First-principles data

| crystal | space group | system | theory | remark | calculated smallest direct gap [eV] | expt. |
|---|---|---|---|---|---|---|
| Sc2GaAlO6 | P-6m2, No. 187 | under uniaxial strain of -0.8% in the [0001] direction | DFT-HSE06 | - | 5.223 | - |
| InF3 | Pm-3m | -3% biaxial strain in the (110) plane | HSE06@PBE | - | 6.469 | unstrained InF3 (R-3c): band gap 8.2 eV |
| Al3P2As | P3m1, No. 156 | - | PBE0 | - | 3.948 | - |
| WSTe | P6_3mc, No. 186 | - | HSE06@PBE | - | 2.034 | - |
| 2H-CuAlO2 | P63/mmc | +1.2% biaxial strain in the (0001) plane | DFT-PBE | - | 2.587 | - |
| In3Cu5O4 | C2, No. 5 | - | DFT-r2SCAN | doubtful: the gap is so narrow that the bands may be crossed or inverted | 0.271 | - |
| tetragonal perovskite PbTiO3 | - | - | DFT (LDA) | - | 2.788 | - |
| SnGe2Se3 | Cm, No. 8 | - | GLLB-SC | - | 0.617 | - |